{"compound": "K2MnIn2O6", "space_group": "C2/m", "method": "r2SCAN+U", "mean Bader basin volume V_Bader of K [Å^3]": 18.7, "mean Bader basin volume V_Bader of Mn [Å^3]": 7.0, "mean Bader basin volume V_Bader of In [Å^3]": 12.1, "mean Bader basin volume V_Bader of O [Å^3]": 14.7}
{"compound": "ScIn2", "space_group": "Cmmm", "method": "r²SCAN", "mean Bader basin volume V_Bader of Sc [Å^3]": 13.4, "mean Bader basin volume V_Bader of In [Å^3]": 27.2}
{"compound": "ZrCuGeP", "space_group": "P4/nmm", "method": "r²SCAN", "mean Bader basin volume V_Bader of Zr [Å^3]": 13.7, "mean Bader basin volume V_Bader of Cu [Å^3]": 11.4, "mean Bader basin volume V_Bader of Ge [Å^3]": 18.7, "mean Bader basin volume V_Bader of P [Å^3]": 19.1}
{"compound": "Ti4ZnN2", "space_group": "Cmcm", "method": "r²SCAN", "mean Bader basin volume V_Bader of Ti [Å^3]": 10.3, "mean Bader basin volume V_Bader of Zn [Å^3]": 20.7, "mean Bader basin volume V_Bader of N [Å^3]": 11.9}
{"compound": "Cs3Pa3US8", "space_group": "R-3m", "method": "r2SCAN+rVV10", "mean Bader basin volume V_Bader of Cs [Å^3]": 36.7, "mean Bader basin volume V_Bader of Pa [Å^3]": 21.2, "mean Bader basin volume V_Bader of U [Å^3]": 21.1, "mean Bader basin volume V_Bader of S [Å^3]": 31.6}
{"compound": "cryolite-type Na3NiF6", "method": "r2SCAN+U", "mean Bader basin volume V_Bader of Na [Å^3]": 8.1, "mean Bader basin volume V_Bader of Ni [Å^3]": 7.0, "mean Bader basin volume V_Bader of F [Å^3]": 14.8}
{"compound": "Tm2MoO6", "space_group": "C2/c", "method": "r²SCAN", "mean Bader basin volume V_Bader of Tm [Å^3]": 12.0, "mean Bader basin volume V_Bader of Mo [Å^3]": 9.2, "mean Bader basin volume V_Bader of O [Å^3]": 12.7}
{"compound": "ZnCoTe3O8", "space_group": "C2", "method": "r2SCAN+U", "mean Bader basin volume V_Bader of Zn [Å^3]": 9.3, "mean Bader basin volume V_Bader of Co [Å^3]": 9.7, "mean Bader basin volume V_Bader of Te [Å^3]": 19.9, "mean Bader basin volume V_Bader of O [Å^3]": 14.1}
{"compound": "LaZrPd2", "space_group": "P4/mmm", "method": "r²SCAN", "mean Bader basin volume V_Bader of La [Å^3]": 23.1, "mean Bader basin volume V_Bader of Zr [Å^3]": 14.0, "mean Bader basin volume V_Bader of Pd [Å^3]": 24.5}
{"compound": "La2Pd5Pt5", "space_group": "Pmmm", "method": "r²SCAN", "mean Bader basin volume V_Bader of La [Å^3]": 20.4, "mean Bader basin volume V_Bader of Pd [Å^3]": 16.5, "mean Bader basin volume V_Bader of Pt [Å^3]": 19.7}
{"compound": "Tl2UF6", "space_group": "Immm", "method": "r2SCAN+U", "mean Bader basin volume V_Bader of Tl [Å^3]": 29.8, "mean Bader basin volume V_Bader of U [Å^3]": 16.4, "mean Bader basin volume V_Bader of F [Å^3]": 15.2}
{"compound": "Pd6Au5Zn", "space_group": "Cmmm", "method": "r²SCAN", "mean Bader basin volume V_Bader of Pd [Å^3]": 15.4, "mean Bader basin volume V_Bader of Au [Å^3]": 17.5, "mean Bader basin volume V_Bader of Zn [Å^3]": 11.5}
{"compound": "SrAuF4", "space_group": "I4/mcm", "method": "r²SCAN", "mean Bader basin volume V_Bader of Sr [Å^3]": 16.3, "mean Bader basin volume V_Bader of Au [Å^3]": 20.1, "mean Bader basin volume V_Bader of F [Å^3]": 14.4}
{"compound": "TiAuGa2", "space_group": "P4/mmm", "method": "r²SCAN", "mean Bader basin volume V_Bader of Ti [Å^3]": 10.7, "mean Bader basin volume V_Bader of Au [Å^3]": 21.8, "mean Bader basin volume V_Bader of Ga [Å^3]": 15.5}
{"compound": "Ba2AuGa", "space_group": "R3m", "method": "r2SCAN+rVV10", "mean Bader basin volume V_Bader of Ba [Å^3]": 49.1, "mean Bader basin volume V_Bader of Au [Å^3]": 33.4, "mean Bader basin volume V_Bader of Ga [Å^3]": 28.1}
{"compound": "CaPdAgAu", "space_group": "I-4m2", "method": "r²SCAN", "mean Bader basin volume V_Bader of Ca [Å^3]": 11.9, "mean Bader basin volume V_Bader of Pd [Å^3]": 20.4, "mean Bader basin volume V_Bader of Ag [Å^3]": 19.2, "mean Bader basin volume V_Bader of Au [Å^3]": 23.4}